Simulation summary

Compound, Symmetry, Case, Theory, Depairing current density Jd of the defect-free crystal [MA/cm²]
cubic Nb3W, "Fm-3m, #225", spin-orbit: if heavy, "derived from Eliashberg theory (on r2SCAN's linear response, with PBEsol's spin-orbit correction)", 114
D03 Ta3W, "Fm-3m, #225", -, "derived from Eliashberg theory (on r2SCAN's linear response, with PBEsol's spin-orbit correction)", 57
Nb7Bi, Im-3m, spin-orbit: if heavy, "derived from Eliashberg theory (on r2SCAN's linear response, with PBEsol's spin-orbit correction)", 11
cubic NbWTc2, "Fm-3m, #225", spin-orbit: if heavy, "derived from Eliashberg theory (on r2SCAN's linear response, with PBEsol's spin-orbit correction)", 91